formula	system	theory	remark	result
isolated neutral Pd–Tl atom pair	Tl → Pd (at rest), vs. E<sub>lab</sub>, classical scattering on the repulsive part of V(r), lowest state found	scalar-relativistic r2SCAN	not checked against measurements	nuclear stopping cross-section S<sub>n</sub>(E) at E = 292 eV 750 eV Å²; nuclear stopping cross-section S<sub>n</sub>(E) at E = 876 eV 1470 eV Å²; nuclear stopping cross-section S<sub>n</sub>(E) at E = 2921 eV 2820 eV Å²; nuclear stopping cross-section S<sub>n</sub>(E) at E = 8762 eV 4770 eV Å²
isolated neutral Xe–Ba atom pair	Xe → Ba (at rest), vs. E<sub>lab</sub>, classical scattering on the repulsive part of V(r), lowest state found	scalar-relativistic r2SCAN	not checked against measurements	nuclear stopping cross-section S<sub>n</sub>(E) at E = 196 eV 691 eV Å²; nuclear stopping cross-section S<sub>n</sub>(E) at E = 587 eV 1230 eV Å²; nuclear stopping cross-section S<sub>n</sub>(E) at E = 1956 eV 2160 eV Å²; nuclear stopping cross-section S<sub>n</sub>(E) at E = 5868 eV 3390 eV Å²